{"compound": "Zr₄SnS₇Se₃", "space_group": "P3m1", "method": "PET-OMAD-S+D3(BJ) (machine-learned potential)", "polycrystalline shear modulus in the Voigt-Reuss-Hill approximation [GPa]": 30.49, "aggregate Young's modulus Y (VRH) [GPa]": 75.10, "elastic tensor component C11 [GPa]": 128.8, "elastic tensor component C12 [GPa]": 31.43, "elastic tensor component C13 [GPa]": 16.93, "elastic tensor component C33 [GPa]": 62.01}
{"compound": "WAu5", "space_group": "P-62m", "method": "optB88-vdW", "theoretical band gap [eV]": 0.00}